Within hybrid DFT (HSE06), K8Li6Be6GeF30 in P3 is found to have a calculated bandgap of 8.8 eV.
Sb2O3 in R32 was studied in DFT (r2SCAN), where its net spin moment equals 0.0 Bohr magnetons per atom.
Within DFT (r2SCAN), Ga5NiSc in P4/mmm is found to have a net spin moment of 0.0 Bohr magnetons per atom.
NaIO3 in Pnma (temperature: 300) was studied in Boltzmann equation in r2SCAN, where its isotropic average of the lattice thermal conductivity at 300 K at the r2SCAN level equals 1.56 W m⁻¹ K⁻¹, its smallest eigenvalue of the κL tensor at 300 K (r2SCAN-BTE) equals 1.48 W m⁻¹ K⁻¹, its lattice thermal conductivity anisotropy ratio κ_max/κ_min at 300 K (BTE, r2SCAN) equals 1.16, its r2SCAN BTE mode-averaged phonon linewidth normalized by frequency at 300 K equals 4.0 % and its fractional contribution of intermode tunnelling to κph at T = 300 K from the phonon Boltzmann equation in r2SCAN equals 20 %.
Li2(OH)Cl in P4mm was studied in vdW-DF-cx, where its volume equals 12 Å³/atom.
LiICl2 in R-3m was studied in an independent-particle absorption spectrum (r2SCAN+rVV10, shifted to HSE06's gap), where its IPA optical dielectric constant equals 4.03, its spread of the absorption onset energy E_onset between polarisations equals 1.96 eV and its calculated absorption onset offset E_onset − Eg equals 1.13 eV.
Within Boltzmann equation in r2SCAN, Cd4B6O13 in I-43m (temperature: 300) is found to have a r2SCAN BTE mode-averaged phonon linewidth normalized by frequency at 300 K of 1.3 %.
Within DFT (r2SCAN), stannite Cu2ZnSiTe4 in I-42m is found to have a high-frequency dielectric constant ε∞ of 11.13.
CeCdP2O8 in I-4m2 was studied in hybrid DFT (HSE06), where its calculated minimum direct band gap equals 3.20 eV.
Pd2BaAs2 in P4/mmm was studied in r2SCAN, for the best-conducting or the mean polarisation (remark: above a zero of ε1 at 1.56 eV that is too damped to count), where its lowest plasmon energy for the electric field along the most conductive direction or averaged over directions equals 12.40 eV.
Within r2SCAN+D4, Mo2CCl2 in P-3m1 is found to have a me* of 1.41 m0.
Within DFT (r2SCAN), CuGaSi2As4 in I-4 is found to have a ρ of 4.83 g/cm³, an E_compound − E_competing phases of -13 meV atom⁻¹ and a cohesive energy (E_coh) of 3.65 eV atom⁻¹.